[r2SCAN+U] strontium cobalt oxide Sr3Co2O6 (No. 12): mass density = 5.29 g/cm³, energy above the convex hull of competing phases = 26 meV per atom
[r2SCAN] plutonium oxide Pu2O3 (No. 164): mass density = 11.91 g/cm³, cohesive energy Ec = 6.37 eV/atom; vs experimental value: density 11.789 g/cm³ (β, hexagonal, X-ray density for Pu atomic weight 244)
[rev-vdW-DF2] As1 Na1 Se2 (No. 9): mass density = 4.08 g/cm³, energy above the convex hull of competing phases = -21 meV per atom
[r2SCAN] intermetallic HfZrTi4 (No. 191): mass density = 6.68 g/cm³, energy above the convex hull of competing phases = 35 meV per atom, cohesive energy Ec = 5.11 eV/atom, electronic density of states at the Fermi level N(EF) = 0.65 per eV per atom
[r2SCAN+rVV10] cesium gallium sulfide CsGaS3 (No. 14): mass density = 3.51 g/cm³, energy above the convex hull of competing phases = 13 meV per atom, cohesive energy Ec = 3.62 eV/atom
[r2SCAN+rVV10] strontium calcium silicide SrCaSi (No. 62): mass density = 2.88 g/cm³, cohesive energy Ec = 3.55 eV/atom
[r2SCAN+rVV10] H2 P2 Pt1 (No. 227): mass density = 5.89 g/cm³, energy above the convex hull of competing phases = 283 meV per atom, cohesive energy Ec = 3.77 eV/atom
[r2SCAN] sodium magnesium niobium oxide Na3MgNbO5 (No. 2): mass density = 3.90 g/cm³, energy above the convex hull of competing phases = 35 meV per atom
[r2SCAN+rVV10] Br1 Cs1 I2 Sn1 (No. 62): mass density = 4.51 g/cm³, energy above the convex hull of competing phases = 12 meV per atom, cohesive energy Ec = 2.88 eV/atom
[r2SCAN] Hf2NiBe3 (R-3m): mass density = 9.59 g/cm³, cohesive energy Ec = 5.02 eV/atom, electronic density of states at the Fermi level N(EF) = 0.65 per eV per atom
[r2SCAN] MnFeIr (I4mm): mass density = 12.33 g/cm³, energy above the convex hull of competing phases = 147 meV per atom, cohesive energy Ec = 5.18 eV/atom, electronic density of states at the Fermi level N(EF) = 0.59 per eV per atom
[r2SCAN+U] Ba3CrO5 (I4/mcm): mass density = 5.81 g/cm³, energy above the convex hull of competing phases = -9 meV per atom